Computed values

Compound & System & Functional & Remark & Result \\
\hline
the reaction CH2CHN(CH2)CH2* → CH2CHNCH2* + CH2* on Al-terminated Ni2Al3(10-11) & - & harmonic transition-state theory on optB88-vdW//rev-vdW-DF2 & the same calculation in rev-vdW-DF2 missed its lab check on barriers & log10(k$_{f}$/s⁻¹) at 200 °C -1.5; log10(k$_{f}$/s⁻¹) at 300 °C 1.2; log10(k$_{f}$/s⁻¹) at 400 °C 3.1; log10(k$_{rev}$/s⁻¹) at 300 °C, per site at unit coverages -8.9 \\
MoOCl$_{4}$* + H* → MoOCl$_{3}$* + HCl* on Si-terminated Mo$_{3}$Si(110) with a H precoverage of 14.8 per nm² & surface cell area 1.35 nm² & harmonic transition-state theory on r²SCAN+rVV10//rev-vdW-DF2 & the same calculation in rev-vdW-DF2 missed its lab check on clean surfaces' barriers; the layer rearranges into a higher form than its reference, and a lower one may exist; it may split as it lands; the barrier may be too high, as the path starts above the reactants' lowest state; the barrier may be too low, as DFT didn't follow the whole path; may be too fast, as any rise to the separated fragments isn't counted & lg(k$_{f}$/s⁻¹) at 200 °C, site-normalised, unit coverages -7.8; lg(k$_{f}$/s⁻¹) at 300 °C, site-normalised, unit coverages -4.0; lg(k$_{f}$/s⁻¹) at 400 °C, site-normalised, unit coverages -1.3 \\